Crystal  Case  Theory  Result
gas-phase ligand exchange Ta((CH3)3CN)(N(CH3)2)3 + Al(CH3)2Cl → Ta((CH3)3CN)(N(CH3)2)2Cl + Al(N(CH3)2)(CH3)2  -  ωB97X-D3(BJ)  newly formed Ta–Cl bond distance in product 1 2.35 Å; Mayer bond order of the first product's new tantalum–chlorine bond 1.00; Hirshfeld charge q(Ta) in the first product 0.64 e; length of the newly formed Al–N bond in the second product 1.78 Å; MBO of the newly formed Al–N bond in product 2 1.14; net charge on Al in the second product from Hirshfeld population analysis 0.57 e
transition state for the gas-phase protolysis reaction Ta(CH3)3Cl2 + CH3OH → Ta(CH3O)(CH3)3Cl + HCl  singlet path  ωB97X-D3(BJ)  breaking Ta–Cl bond length 2.97 Å; Mayer bond order of the breaking Ta–Cl bond 0.34; breaking H–O bond length 1.25 Å; Mayer bond order of the breaking H–O bond 0.35; Ta···O separation in the nascent bond 2.02 Å; Ta–O Mayer bond order (forming bond) 0.73